Computed values

compound & space group & case & functional & remark & result \\
\hline
BaCaZn & P4/nmm & - & r²SCAN & - & shear modulus 11 GPa; Young's modulus E 27 GPa \\
Ni5Ir2Zn & P4/mmm & (201) surface & r²SCAN & - & work function 5.02 eV \\
Zn15PdSn8O32 & P-1 & - & r²SCANh & - & computed E$_{gap}$ 0.95 eV \\
Mg$_{3}$Hg(SO$_{4}$)$_{4}$ & P-4m2 & - & r²SCAN & - & bulk modulus B 87 GPa \\
Zn$_{4}$Ti$_{3}$Ge$_{3}$O$_{16}$ & R32 & (10-11) surface plane & r²SCAN & - & surface energy γ 1.09 J/m2 \\
K$_{6}$Tl$_{3}$Hg$_{10}$VS$_{20}$ & C2 & - & r²SCAN+rVV10 & - & shear modulus 11 GPa; Young's modulus E 29 GPa \\
LiInSi$_{2}$N$_{4}$ & Pc & H at an interstitial site (H$_{i}$) & r²SCAN & may include the filling of a band & single-atom hydrogen binding energy in the host -2.27 eV \\
yttrium scandium sulfide YScS$_{3}$ & Pnma & (001) surface plane & r²SCAN+rVV10 & - & surface energy γ 1.02 J/m2 \\